First-principles data

Q: What does r²SCAN+rVV10 give for a W atom (in C8H18N2W; bonded to 2 N, and to 2 O of the surface) of the adsorbed product of the step O-H* + O-W(NtBu)2(NMe2)* → (O)2W(NtBu)2* + HNMe2 (earlier: W(NtBu)2(NMe2)2 binds at O-H and loses NMe2 as HNMe2) on amorphous InGaZnO$_{4}$ surface with OH at an areal density of 6.9 nm⁻² (surface coverage 0.86 nm⁻²) (remark: one small patch, and a learned potential made the glass; the surface is metastable, as it has a lower form; the product may have lower forms)?
A: The minimum W–N bond length is 1.75 Å, the longest W-N bond distance is 1.94 Å, the smallest r(W–O) to a substrate atom is 1.76 Å, the d$_{max}$(W–O) to the surface is 1.87 Å and the vertical position with respect to the top non-H surface atom prior to adsorption is 0.1 Å.